Relaxed structures from a DFT study of these cases:
- an O vacancy with added N near the interface of amorphous HfO2 on amorphous Al2O3
- an O vacancy near the interface of amorphous HfO2 on amorphous Al2O3

They can include metastable forms and reference structures, such as a clean host or a free molecule. Learned potentials proposed many of the starting structures, and made any amorphous part.

A periodic cell (Al52Hf40NO157, charge +4, net moment 1 μB), relaxed in HSE06:
250
Lattice="11 0 0 0 11 0 0 0 23.3476" pbc="T T T"
O 0.753 4.535 0.159
Hf 0.028 6.554 0.285
Hf 1.18 9.529 0.307
Hf 4.687 2.27 0.443
O 2.428 0.172 0.519
O 9.661 3.094 0.547
O 3.863 5.435 0.518
O 6.938 7.203 0.618
Hf 8.148 1.849 0.768
Hf 7.945 8.898 1.015
O 9.8 8.063 1.126
Hf 4.444 10.02 1.051
O 4.306 7.806 1.445
O 8.489 10.945 1.372
O 1.365 7.732 1.481
O 0.973 1.928 1.639
O 7.493 4.979 1.563
Hf 5.445 5.776 1.829
O 6.233 9.771 1.84
O 4.387 1.063 2.015
O 5.086 3.7 1.965
O 10.23 5.59 2.037
Hf 0.071 3.72 2.129
O 0.676 10.073 2.242
O 7.072 1.742 2.589
Hf 2.284 0.705 2.709
O 3.294 9.857 2.764
Hf 10.72 8.377 2.95
O 1.708 4.342 2.988
O 8.467 9.055 3.095
Hf 2.94 7.909 3.248
Hf 8.522 5.272 3.293
Hf 7.401 10.856 3.288
O 4.004 6.212 3.421
O 9.564 3.463 3.515
O 6.662 6.488 3.451
Hf 5.33 2.523 3.633
O 1.174 7.264 3.947
O 3.46 1.798 4.104
O 9.529 7.017 4.082
O 7.102 3.936 4.26
O 8.988 0.515 4.383
O 1.26 0.862 4.407
Hf 2.705 4.904 4.527
O 4.581 4.108 4.584
Hf 7.633 7.959 4.688
O 6.402 9.703 4.674
O 10.788 9.144 4.874
Hf 8.423 2.45 4.971
O 6.495 1.512 5.143
Hf 5.896 5.536 5.314
O 3.368 8.2 5.254
Hf 10.758 0.068 5.372
O 7.976 5.949 5.46
O 1.895 3.495 5.692
Hf 10.885 7.186 5.818
O 5.96 7.509 5.875
Hf 2.643 1.569 5.995
O 1.617 5.997 6.021
Hf 4.878 9.255 6.048
O 4.202 0.15 6.142
O 10.287 1.962 6.051
O 10.392 5.107 6.089
O 8.617 8.574 6.269
O 4.101 5.583 6.52
O 1.482 0.029 6.769
O 4.328 2.609 6.761
O 8.336 3.22 6.819
Hf 5.72 1.157 7.211
O 6.493 4.928 7.183
Hf 8.642 5.171 7.186
O 1.144 8.239 7.198
Hf 0.953 4.329 7.294
Hf 2.85 7.047 7.266
O 10.029 10.614 7.364
O 7.839 0.841 7.468
Hf 8.091 9.855 7.601
O 6.074 10.053 7.625
O 9.952 6.906 7.762
Hf 9.574 1.822 7.941
O 1.658 2.492 7.908
Hf 4.827 4.146 7.925
O 3.893 8.64 7.948
Hf 0.788 9.957 8.254
O 10.185 3.933 8.451
O 2.247 5.516 8.547
O 6.085 2.611 8.726
O 4.247 0.754 8.904
O 8.178 5.834 9.155
O 0.039 0.867 9.338
O 3.736 3.227 9.449
O 8.651 9.295 9.425
O 4.828 5.673 9.471
Hf 4.36 9.753 9.634
Hf 2.155 1.695 9.706
Hf 9.682 7.388 9.66
O 2.14 10.491 9.691
O 8.847 2.143 9.837
O 0.355 8.514 9.872
O 5.997 8.39 10.03
Hf 6.533 6.447 10.245
Hf 9.168 4.081 10.299
Hf 5.259 1.938 10.478
O 1.64 3.751 10.615
Hf 3.299 4.83 10.588
O 5.847 10.901 10.666
O 10.299 5.845 10.847
O 7.381 4.352 11.068
O 3.393 8.841 11.124
Hf 7.387 9.652 11.061
Hf 10.134 1.05 11.208
O 8.202 7.551 11.213
O 3.509 1.396 11.267
Hf 1.469 9.214 11.44
O 4.723 3.846 11.596
O 8.244 0.398 11.746
O 1.109 1.533 11.656
O 10.152 3.123 11.772
O 10.821 10.245 12.043
Al 0.887 3.375 12.146
O 6.187 6.215 12.177
Al 6.229 4.237 12.384
Al 10.605 6.161 12.547
O 0.802 7.54 12.65
O 6.4 2.289 12.67
O 3.307 6.015 12.677
Al 2.607 1.318 12.786
O 7.27 8.991 12.948
Al 7.487 7.167 12.964
O 0.709 4.931 13.086
O 2.004 10.544 13.229
Al 8.065 1.435 13.252
O 2.075 2.944 13.426
O 8.979 6.055 13.372
O 9.881 1.011 13.528
O 4.1 0.768 13.683
N 4.21 5.956 13.71
Al 2.107 6.965 13.704
Al 0.216 10.795 13.856
Al 5.574 1.542 14.115
O 6.665 4.543 14.083
O 8.661 2.91 14.173
O 3.133 8.304 14.171
Al 8.413 4.607 14.329
O 4.114 4.807 14.317
Al 3.504 10.11 14.279
O 6.993 0.478 14.361
Al 6.883 9.703 14.513
Al 1.515 4.167 14.697
O 6.742 7.266 14.698
O 5.171 9.438 14.747
Al 4.789 7.668 14.8
Al 10.224 2.205 14.918
O 0.812 1.208 14.99
O 1.884 5.948 15.134
O 10.69 9.708 15.155
O 10.764 3.945 15.331
Al 5.489 4.324 15.351
O 5.305 2.574 15.571
O 8.108 9.234 15.687
O 8.41 5.271 15.949
Al 8.126 7.404 15.948
O 3.147 10.878 15.856
O 2.327 3.241 16.037
Al 2.162 1.398 16.087
O 9.926 7.165 16.143
O 9.516 1.286 16.249
O 4.34 7.147 16.415
Al 9.213 10.482 16.387
Al 10.224 5.287 16.528
Al 0.003 8.552 16.481
Al 2.231 6.327 16.863
O 5.823 4.867 16.979
O 1.585 8.01 17.167
Al 4.125 10.463 17.279
Al 5.531 2.332 17.383
O 0.667 5.635 17.444
O 7.24 2.911 17.506
Al 7.601 4.772 17.492
O 7.3 7.106 17.488
O 7.945 0.068 17.616
Al 8.523 1.721 17.612
O 10.312 9.786 17.609
Al 5.533 7.556 17.67
O 5.323 0.666 17.756
O 2.505 1.557 17.791
Al 2.51 3.412 17.827
O 5.38 9.286 17.761
O 3.132 5.211 17.917
O 9.543 4.46 18.015
O 2.778 10.125 18.344
O 4.342 3.183 18.451
Al 4.811 4.989 18.515
Al 6.638 10.377 18.572
Al 1.972 8.677 18.773
O 1.113 3.593 18.936
Al 0.117 5.093 19.1
O 5.241 6.624 19.115
O 9.186 2.06 19.172
O 7.579 5.191 19.213
Al 10.604 10.432 19.245
Al 7.924 7.072 19.296
Al 2.546 0.581 19.381
O 7.435 8.941 19.369
O 9.639 6.988 19.546
O 0.738 0.714 19.576
Al 8.782 3.853 19.643
O 0.552 9.035 19.723
O 2.951 7.96 20.015
O 6.641 0.428 20.13
O 1.01 6.293 20.115
Al 0.846 2.4 20.219
O 2.618 2.078 20.349
O 5.237 4.483 20.287
O 9.348 10.741 20.395
Al 8.217 1.26 20.514
Al 3.861 3.267 20.489
Al 10.894 7.619 20.537
O 10.254 4.196 20.581
O 3.675 10.711 20.611
O 7.73 3.005 20.788
Al 5.73 6.136 20.938
Al 2.607 6.369 20.885
O 7.198 7.123 20.989
Al 7.167 8.873 21.106
O 2.885 4.603 21.199
Al 3.909 8.948 21.169
Al 5.227 0.333 21.288
O 4.982 2.28 21.465
O 5.575 9.431 21.518
Al 6.334 3.504 21.627
O 4.327 6.996 21.694
O 0.437 2.441 21.954
Al 9.503 10.643 22.149
O 0.074 8.138 22.241
O 8.5 1.071 22.284
O 6.438 5.122 22.325
Al 10.368 3.887 22.398
O 8.302 9.342 22.399
O 1.99 6.454 22.616
O 9.434 5.552 22.729
O 0.08 10.96 22.833
O 3.125 8.942 22.862
Al 2.511 4.59 22.98
O 5.159 0.381 23.071
Al 1.345 1.566 23.254
O 6.599 2.745 23.278
O 2.825 2.823 23.266
Al 7.763 5.748 23.302
Al 3.509 7.142 23.328

A periodic cell (Al52Hf40NO157, charge +3), relaxed in HSE06:
250
Lattice="11 0 0 0 11 0 0 0 23.3476" pbc="T T T"
O 0.78 4.498 0.141
Al 3.385 7.143 0.057
Hf 0.085 6.536 0.218
Hf 1.205 9.495 0.321
Hf 4.708 2.24 0.428
O 2.454 0.143 0.537
O 9.694 3.086 0.529
O 3.805 5.437 0.571
O 7.093 7.238 0.59
Hf 8.189 1.836 0.781
Hf 4.526 9.991 1.035
O 10.042 8.155 1.133
Hf 8.1 8.904 1.079
O 1.622 7.648 1.326
O 4.418 7.783 1.414
O 8.582 10.95 1.401
O 7.572 4.973 1.532
O 0.983 1.888 1.635
Hf 5.512 5.737 1.748
O 6.33 9.773 1.793
O 5.134 3.686 1.933
O 4.442 1.052 1.998
O 10.328 5.644 2.037
Hf 0.13 3.708 2.099
O 0.847 9.934 2.305
O 7.125 1.737 2.589
Hf 2.319 0.644 2.702
O 3.447 9.85 2.785
O 1.771 4.254 2.977
Hf 10.944 8.155 2.996
O 8.517 9.026 3.119
Hf 3.147 7.887 3.215
Hf 8.575 5.269 3.284
Hf 7.438 10.849 3.302
O 4.207 6.192 3.448
O 6.764 6.491 3.387
O 9.615 3.468 3.496
Hf 5.347 2.504 3.622
O 1.464 7.021 3.748
O 3.506 1.695 4.099
O 9.633 6.983 4.119
O 7.131 3.936 4.23
O 9.031 0.478 4.382
O 1.241 0.889 4.367
O 4.555 4.064 4.549
Hf 2.68 5 4.498
O 6.428 9.669 4.639
Hf 7.674 7.942 4.679
Hf 8.469 2.428 4.945
O 0.008 9.035 4.858
O 6.561 1.471 5.095
Hf 5.89 5.531 5.202
O 3.397 8.156 5.278
Hf 10.809 -0.001 5.359
O 8.002 5.946 5.456
O 1.96 3.527 5.678
O 5.999 7.491 5.829
Hf 2.657 1.54 5.962
O 10.281 1.92 6.044
O 1.528 6.044 6.012
Hf 10.735 7.231 6.029
Hf 4.927 9.251 6.054
O 4.226 0.122 6.159
O 10.336 5.138 6.177
O 8.763 8.581 6.214
O 4.085 5.599 6.411
O 4.354 2.558 6.712
O 1.476 10.979 6.692
O 8.335 3.187 6.805
O 6.469 4.914 7.084
Hf 5.775 1.144 7.23
Hf 0.935 4.311 7.24
Hf 8.569 5.128 7.234
Hf 2.868 7.074 7.177
O 1.131 8.218 7.305
O 10.072 10.61 7.366
O 6.186 9.992 7.523
O 7.88 0.815 7.582
Hf 8.173 9.827 7.622
Hf 4.815 4.133 7.832
O 1.521 2.434 7.868
O 9.875 6.973 7.878
O 3.934 8.617 7.941
Hf 9.611 1.832 7.966
Hf 0.835 9.975 8.299
O 2.288 5.416 8.422
O 10.145 3.957 8.483
O 6.105 2.707 8.703
O 4.559 0.704 8.848
O 8.151 5.849 9.207
O 3.674 3.114 9.309
O 0.001 0.817 9.402
O 4.851 5.649 9.366
O 2.306 10.675 9.383
O 8.605 9.302 9.486
Hf 4.331 9.798 9.648
Hf 2.04 1.725 9.714
Hf 9.654 7.436 9.803
O 8.86 2.173 9.878
O 0.344 8.574 10.011
O 5.93 8.396 10.061
Hf 3.209 4.783 10.349
Hf 6.473 6.455 10.264
Hf 5.243 1.957 10.436
Hf 9.178 4.108 10.37
O 1.541 3.706 10.572
O 5.782 10.896 10.79
O 10.283 5.914 11.005
Hf 7.296 9.661 11.136
O 3.47 1.395 11.201
O 7.401 4.428 11.152
O 2.41 6.707 11.165
O 3.261 9.132 11.169
Hf 10.088 1.034 11.268
O 8.127 7.592 11.306
O 4.685 3.871 11.464
O 1.081 1.5 11.699
O 8.193 0.399 11.779
O 10.15 3.108 11.825
Hf 1.381 9.003 11.761
N 2.765 6.019 12.113
O 10.79 10.21 12.132
Al 0.903 3.338 12.166
O 6.042 6.274 12.184
Al 6.126 4.29 12.35
O 6.33 2.333 12.631
Al 10.615 6.176 12.745
Al 2.613 1.265 12.759
Al 7.357 7.191 13.027
O 0.822 7.499 13.044
O 7.039 9.026 13.034
O 0.728 4.869 13.121
Al 7.972 1.476 13.257
O 1.952 10.526 13.308
O 2.127 2.918 13.437
O 8.912 6.086 13.443
O 9.802 1.03 13.544
O 4.104 0.715 13.655
Al 2.512 6.732 13.918
Al 0.167 10.837 13.912
O 6.535 4.609 14.041
Al 5.478 1.669 14.107
O 3.315 8.287 14.103
O 8.568 2.95 14.173
Al 8.261 4.64 14.335
Al 3.482 10.105 14.319
O 6.888 0.572 14.39
O 4.228 5.943 14.486
Al 6.778 9.805 14.618
Al 1.432 4.095 14.747
O 6.691 7.275 14.792
Al 10.116 2.229 14.931
O 0.718 1.264 15.019
Al 4.809 7.623 15.034
Al 5.234 4.702 15.231
O 1.803 5.84 15.247
O 5.118 9.528 15.164
O 10.631 9.746 15.197
O 5.085 2.878 15.387
O 10.693 3.933 15.353
O 8.07 9.268 15.691
O 2.995 10.854 15.837
O 8.336 5.294 15.962
Al 8.081 7.439 16.003
Al 2.094 1.378 16.113
O 2.28 3.231 16.068
O 9.401 1.287 16.236
O 9.875 7.172 16.18
Al 9.207 10.482 16.394
Al 10.148 5.271 16.548
Al 10.97 8.548 16.483
O 4.286 7.421 16.704
O 5.743 4.946 16.949
Al 2.109 6.288 16.953
Al 4.267 10.379 17.075
Al 5.4 2.46 17.158
O 1.536 7.992 17.162
O 5.232 0.79 17.299
O 7.138 2.912 17.389
Al 7.522 4.713 17.451
O 0.572 5.608 17.498
Al 8.385 1.701 17.59
O 7.291 7.193 17.574
O 10.294 9.78 17.624
O 7.952 0.012 17.673
O 2.425 1.571 17.808
Al 2.469 3.406 17.856
Al 5.551 7.667 17.873
O 9.481 4.39 17.988
O 3.09 5.23 17.968
O 5.489 9.397 18.033
O 2.915 10.101 18.26
O 4.316 3.215 18.438
Al 4.796 5.026 18.516
Al 2.059 8.693 18.72
Al 6.851 10.243 18.758
O 1.092 3.583 18.99
O 9.078 2.058 19.133
Al 0.063 5.085 19.151
O 7.552 5.157 19.172
O 5.252 6.618 19.23
Al 10.643 10.413 19.242
Al 2.631 0.53 19.314
Al 7.978 6.979 19.343
O 7.618 8.846 19.548
O 0.809 0.651 19.592
Al 8.761 3.832 19.619
O 9.704 6.848 19.559
O 0.602 9.003 19.664
O 2.986 7.943 19.996
O 6.664 0.429 20.123
O 1.065 6.253 20.092
Al 0.946 2.328 20.216
O 2.7 2.021 20.321
O 5.304 4.448 20.302
Al 3.929 3.229 20.439
O 9.4 10.778 20.392
Al 8.233 1.275 20.536
Al 10.97 7.588 20.488
O 10.205 4.2 20.584
O 3.72 10.657 20.6
Al 2.659 6.335 20.849
O 7.774 3.027 20.858
Al 5.703 6.096 21.009
O 7.253 6.981 21.076
O 2.955 4.56 21.173
Al 3.947 8.899 21.177
Al 5.253 0.296 21.274
Al 7.226 8.727 21.258
O 5.022 2.247 21.457
O 5.634 9.373 21.525
Al 6.347 3.487 21.66
O 4.313 6.979 21.746
O 0.473 2.42 21.927
Al 9.551 10.642 22.139
O 0.116 8.117 22.185
O 8.511 1.038 22.297
Al 10.386 3.859 22.37
O 8.405 9.309 22.435
O 6.359 5.093 22.452
O 1.981 6.382 22.536
O 9.478 5.547 22.719
Al 2.538 4.554 22.948
O 3.143 8.937 22.86
O 0.115 10.957 22.85
O 5.183 0.353 23.047
Al 1.359 1.529 23.253
O 6.626 2.698 23.288
O 2.842 2.788 23.254
Al 7.805 5.755 23.26

A periodic cell (Al52Hf40NO157, charge +2, net moment 1 μB), relaxed in HSE06:
250
Lattice="11 0 0 0 11 0 0 0 23.3476" pbc="T T T"
Al 3.329 7.159 0.078
O 0.781 4.499 0.154
Hf 0.088 6.537 0.251
Hf 1.216 9.488 0.317
Hf 4.715 2.24 0.421
O 2.459 0.147 0.538
O 9.692 3.087 0.523
O 3.786 5.446 0.562
O 7.121 7.257 0.595
Hf 8.191 1.834 0.771
Hf 4.532 9.98 1.034
O 10.072 8.194 1.134
Hf 8.101 8.929 1.072
O 1.748 7.629 1.268
O 4.432 7.8 1.397
O 8.603 10.961 1.415
O 7.537 4.981 1.541
O 0.995 1.904 1.64
Hf 5.463 5.757 1.76
O 6.345 9.787 1.799
O 5.112 3.693 1.921
O 4.439 1.06 1.997
O 10.271 5.617 2.018
Hf 0.11 3.715 2.11
O 0.865 9.945 2.306
O 7.093 1.733 2.547
Hf 2.335 0.662 2.704
O 3.452 9.858 2.782
O 1.731 4.322 2.985
Hf 10.781 8.336 3.071
O 8.536 9.04 3.132
Hf 3.042 7.908 3.183
Hf 8.545 5.269 3.283
Hf 7.425 10.877 3.327
O 4.093 6.206 3.399
O 6.713 6.482 3.409
O 9.594 3.469 3.502
Hf 5.346 2.509 3.606
O 1.29 7.209 3.76
O 3.503 1.727 4.096
O 9.575 6.985 4.125
O 7.115 3.926 4.234
O 9.035 0.519 4.371
O 1.252 0.893 4.368
O 4.564 4.084 4.53
Hf 2.698 4.97 4.518
O 6.42 9.668 4.643
Hf 7.639 7.936 4.694
O 10.859 9.12 4.935
O 6.563 1.444 5.041
Hf 8.45 2.45 4.964
Hf 5.883 5.521 5.255
O 3.361 8.16 5.26
Hf 10.798 0.08 5.399
O 7.974 5.934 5.47
O 1.939 3.509 5.664
O 5.962 7.49 5.832
Hf 2.657 1.547 5.978
O 1.525 6.035 5.972
Hf 10.742 7.212 6.011
O 4.211 0.129 6.147
O 10.277 1.974 6.071
Hf 4.886 9.246 6.051
O 10.322 5.126 6.166
O 8.685 8.534 6.266
O 4.066 5.587 6.416
O 4.359 2.578 6.702
O 1.459 10.998 6.703
O 8.297 3.197 6.818
O 6.452 4.93 7.127
Hf 0.92 4.294 7.238
Hf 2.841 7.072 7.182
Hf 5.741 1.146 7.255
Hf 8.561 5.139 7.251
O 1.116 8.224 7.273
O 10.033 10.629 7.375
O 7.84 0.822 7.546
O 6.145 9.996 7.533
Hf 8.135 9.829 7.629
O 1.57 2.44 7.855
Hf 4.785 4.134 7.885
O 9.899 6.934 7.874
O 3.91 8.617 7.929
Hf 9.561 1.827 7.99
Hf 0.81 9.978 8.309
O 2.249 5.419 8.395
O 10.127 3.942 8.485
O 6.093 2.711 8.708
O 4.509 0.734 8.843
O 8.128 5.869 9.208
O 3.675 3.144 9.348
O 10.997 0.833 9.381
O 4.828 5.67 9.377
O 2.287 10.666 9.374
O 8.589 9.298 9.481
Hf 2.072 1.746 9.718
Hf 4.321 9.82 9.654
Hf 9.646 7.418 9.802
O 8.821 2.146 9.871
O 0.324 8.577 9.97
O 5.917 8.401 10.065
Hf 6.45 6.465 10.274
Hf 9.165 4.083 10.381
Hf 3.149 4.895 10.408
Hf 5.23 2.008 10.464
O 1.538 3.693 10.578
O 5.8 10.917 10.749
O 10.248 5.892 11.004
O 7.387 4.405 11.144
O 2.289 6.749 11.057
Hf 7.287 9.66 11.137
O 3.479 1.375 11.208
O 3.295 9.204 11.204
Hf 10.108 0.984 11.26
O 8.127 7.604 11.309
O 4.675 3.88 11.484
O 1.088 1.475 11.696
Hf 1.416 8.909 11.723
O 8.205 0.378 11.783
O 10.14 3.048 11.791
N 2.899 6.128 12.072
O 10.821 10.168 12.111
Al 0.89 3.317 12.167
O 6.078 6.266 12.203
Al 6.114 4.315 12.358
O 6.336 2.32 12.626
Al 10.63 6.155 12.744
Al 2.613 1.238 12.759
Al 7.381 7.194 13.034
O 7.029 9.027 13.042
O 0.807 7.479 13.059
Al 7.99 1.466 13.25
O 0.602 4.777 13.166
O 1.962 10.496 13.315
O 2.132 2.9 13.428
O 8.912 6.087 13.449
O 9.819 0.996 13.543
O 4.118 0.695 13.65
Al 2.599 6.692 13.835
Al 0.189 10.796 13.891
Al 5.489 1.656 14.097
O 6.556 4.578 14.053
O 3.349 8.274 14.132
O 8.602 2.939 14.158
Al 8.283 4.629 14.333
Al 3.487 10.086 14.316
O 6.904 0.567 14.394
O 4.28 5.926 14.515
Al 6.787 9.8 14.631
Al 1.424 4.088 14.729
O 6.711 7.276 14.806
Al 10.141 2.206 14.926
O 0.735 1.237 15.013
Al 4.824 7.607 15.052
Al 5.259 4.674 15.243
O 1.847 5.827 15.193
O 5.135 9.532 15.213
O 10.637 9.731 15.195
O 5.108 2.847 15.406
O 10.707 3.89 15.411
O 8.082 9.265 15.701
O 3.024 10.861 15.834
O 8.357 5.268 15.969
Al 8.096 7.437 16.009
Al 2.111 1.375 16.1
O 2.296 3.223 16.051
O 9.419 1.275 16.237
O 9.883 7.159 16.19
Al 9.232 10.472 16.391
Al 10.171 5.254 16.548
Al 10.988 8.531 16.47
O 4.285 7.405 16.722
Al 2.152 6.283 16.9
O 5.765 4.932 16.959
O 1.554 7.981 17.146
Al 4.295 10.36 17.057
Al 5.424 2.436 17.174
O 5.264 0.766 17.354
O 7.162 2.904 17.402
Al 7.536 4.711 17.457
O 0.614 5.598 17.471
Al 8.413 1.695 17.593
O 7.3 7.181 17.578
O 10.318 9.766 17.621
O 7.98 0.008 17.683
O 2.444 1.569 17.798
Al 2.481 3.405 17.835
O 3.111 5.215 17.943
Al 5.559 7.654 17.88
O 9.522 4.407 18.016
O 5.5 9.379 18.04
O 2.93 10.091 18.244
O 4.334 3.203 18.445
Al 4.807 5.015 18.514
Al 2.075 8.68 18.703
Al 6.849 10.252 18.748
O 1.115 3.574 18.988
O 9.102 2.065 19.137
Al 0.093 5.076 19.128
O 7.571 5.155 19.178
O 5.257 6.605 19.234
Al 10.664 10.401 19.236
Al 2.651 0.521 19.297
Al 7.989 6.984 19.347
O 7.623 8.855 19.544
O 0.826 0.646 19.582
Al 8.785 3.84 19.629
O 9.709 6.873 19.573
O 0.627 8.998 19.667
O 3.005 7.938 19.981
O 6.68 0.429 20.127
O 1.084 6.256 20.062
Al 0.967 2.318 20.214
O 2.716 2.005 20.322
O 5.318 4.443 20.305
Al 3.941 3.219 20.43
O 9.422 10.779 20.387
Al 8.249 1.276 20.532
Al 10.992 7.583 20.493
O 10.229 4.214 20.591
O 3.742 10.65 20.583
Al 2.671 6.331 20.837
O 7.793 3.028 20.863
Al 5.702 6.099 21.016
O 7.25 6.989 21.071
O 2.966 4.552 21.158
Al 3.959 8.891 21.17
Al 5.264 0.293 21.273
Al 7.235 8.733 21.251
O 5.035 2.242 21.453
O 5.644 9.372 21.531
Al 6.358 3.493 21.652
O 4.305 6.978 21.749
O 0.485 2.421 21.926
Al 9.569 10.64 22.13
O 0.13 8.115 22.196
O 8.521 1.03 22.293
Al 10.398 3.868 22.372
O 6.371 5.099 22.447
O 8.414 9.316 22.433
O 1.96 6.361 22.506
O 9.483 5.561 22.728
O 3.143 8.955 22.836
Al 2.535 4.556 22.933
O 0.127 10.957 22.851
O 5.191 0.349 23.049
O 2.849 2.791 23.246
Al 1.37 1.535 23.256
O 6.631 2.704 23.279
Al 7.805 5.757 23.277
